r2SCAN run on Pt3Ir2Co in Cmmm, no. 65 finished: density of states within about 0.4 eV of the Fermi level = 1.160 states/eV per atom, spin polarisation near the Fermi level = -8.43 %, largest spin moment on one atom = 2.236 μB
LDA run on C15 TaV2, Cd_Ta defect, substitution level 1/8 finished: density of states within about 0.4 eV of the Fermi level = 1.016 states/eV per atom
r2SCAN run on C15 ErPt2, Zr_Er defect, substitution level 1/8 (remark: not the ground state; doubtful) finished: density of states within about 0.4 eV of the Fermi level = 1.506 states/eV per atom, net spin moment of the cell = 19.82 μB
LDA run on Ti4CuAl in P4/mmm, neutral Ti-on-Cu antisite, 24-atom cell finished: density of states within about 0.4 eV of the Fermi level = 1.094 states/eV per atom
BLYP run on CoNi3Cu2Al6 in Amm2, no. 38, Al_Ni (q = 0) defect (site 1 of 3), simulation box of 24 atoms finished: density of states within about 0.4 eV of the Fermi level = 0.312 states/eV per atom, spin polarisation near the Fermi level = -1.48 %, net spin moment of the cell = 0.226 μB, largest spin moment on one atom = 0.122 μB
LDA run on Nb3WC4 in Fmm2 finished: density of states within about 0.4 eV of the Fermi level = 0.618 states/eV per atom
SOGGA11 run on UIr2Si2 in I4/mmm, no. 139 finished: density of states within about 0.4 eV of the Fermi level = 1.312 states/eV per atom, largest spin moment on one atom = 1.599 μB; vs experiment: UIr2Si2 (CaBe2Ge2 type, P4/nmm): ordered moment 0.1 μB (for U, neutron diffraction)
r2SCAN run on Pd14ZnAs in Amm2, no. 38, Ag_Pd defect (site 1 of 7), substitution level 1/28 finished: density of states within about 0.4 eV of the Fermi level = 0.989 states/eV per atom
PBEsol run on W2TiSiC4 in P3m1, no. 156, N_C defect (next to 4 W), substitution level 1/16 (remark: doubtful: the average over energy may be far from the value at the Fermi level itself, and can even change the other way) finished: density of states within about 0.4 eV of the Fermi level = 0.408 states/eV per atom
optB86b-vdW run on HfTaSe2Te2 in P2/m, no. 10 finished: density of states within about 0.4 eV of the Fermi level = 0.436 states/eV per atom
HSEsol run on WV2O6 in P42/mnm, no. 136, As_V defect, substitution level 1/8 finished: density of states within about 0.4 eV of the Fermi level = 0.001 states/eV per atom, net spin moment of the cell = 14 μB, largest spin moment on one atom = 1.656 μB
r2SCAN run on Nb4SiC2P in P-6m2, no. 187 finished: density of states within about 0.4 eV of the Fermi level = 0.314 states/eV per atom
PBEsol run on YbH2O2Cl in P21/m, no. 11, Hf_Yb defect, 12.5% Hf doping finished: density of states within about 0.4 eV of the Fermi level = 2.434 states/eV per atom
MS-PBEl run on β′-Mg9Si5, Cu_Mg defect (11-fold site), substitution level 1/18 finished: density of states within about 0.4 eV of the Fermi level = 0.187 states/eV per atom
LDA run on CaY2Cu2Al7 in C2/m, no. 12, C_i (q = 0) defect, simulation box of 36 atoms finished: density of states within about 0.4 eV of the Fermi level = 0.362 states/eV per atom
vdW-DF-cx run on NbSe2 in P63/mmc, no. 194 finished: density of states within about 0.4 eV of the Fermi level = 0.639 states/eV per atom
optB88-vdW run on Nb2GaC MAX phase in P63/mmc, no. 194, Au_Nb defect, substitution level 1/16 finished: density of states within about 0.4 eV of the Fermi level = 0.428 states/eV per atom
r2SCAN run on Ba3NbCr2O9 in P-3m1, neutral Ba vacancy (site 2 of 2), 30-atom cell (remark: doubtful) finished: density of states within about 0.4 eV of the Fermi level = 0.325 states/eV per atom, spin polarisation near the Fermi level = -25.05 %
PBEsol run on PtNi3Zn4 in Pmmm, no. 47, H_i (q = 0) defect, simulation box of 32 atoms finished: density of states within about 0.4 eV of the Fermi level = 0.323 states/eV per atom
MS0 run on BaYP2O8 in P-3m1, no. 164 finished: density of states within about 0.4 eV of the Fermi level = 0.773 states/eV per atom
optB88-vdW run on BaAuGe in P63/mmc, no. 194, In_Au defect, substitution level 1/8 finished: density of states within about 0.4 eV of the Fermi level = 0.662 states/eV per atom
r2SCAN run on Sn4SbP2 in R-3m, no. 166, In_Sn defect (6-fold site), substitution level 1/16 (remark: doubtful) finished: density of states within about 0.4 eV of the Fermi level = 0.345 states/eV per atom
r²SCAN+rVV10 run on Sr2CaPd3Sb4 in C222 finished: density of states within about 0.4 eV of the Fermi level = 0.402 states/eV per atom
PBEsol run on Ca2Au4Zn3Ga in C222, no. 21, Ag_Au defect (site 3 of 3), substitution level 1/12 (remark: doubtful: the cells may differ in a second way, such as a distortion that only some of them made, so their differences needn't come from the stated change) finished: density of states within about 0.4 eV of the Fermi level = 0.406 states/eV per atom
optB88-vdW run on IrGe4 in P3121, no. 152, Zn_Ge defect (site 2 of 3), substitution level 1/24 finished: density of states within about 0.4 eV of the Fermi level = 0.289 states/eV per atom
PBEsol run on BaMgAu in P-62m, no. 189 finished: density of states within about 0.4 eV of the Fermi level = 0.662 states/eV per atom
r2SCAN run on IrIn5 in I4/mcm, no. 140 finished: density of states within about 0.4 eV of the Fermi level = 0.344 states/eV per atom
BEEF-vdW run on 211 MAX phase Ta2AlC finished: density of states within about 0.4 eV of the Fermi level = 0.311 states/eV per atom
OFR2 run on CaGaSn in P63/mmc, no. 194 finished: density of states within about 0.4 eV of the Fermi level = 0.172 states/eV per atom
optPBE-vdW run on Ti5WRu4 in P4/mmm, neutral Ti-on-W antisite, 40-atom cell finished: density of states within about 0.4 eV of the Fermi level = 0.539 states/eV per atom
PBEsol run on Ti3MoRh2 in P-3m1, Ag substituting for Rh (next to 8 Ti), 1 in 12 finished: density of states within about 0.4 eV of the Fermi level = 0.596 states/eV per atom
optB88-vdW run on UCuP2 in I4/mmm, As substituting for P (4-fold site), 25% As finished: density of states within about 0.4 eV of the Fermi level = 1.403 states/eV per atom, spin polarisation near the Fermi level = 69.36 %, net spin moment of the cell = 3.724 μB, largest spin moment on one atom = 1.819 μB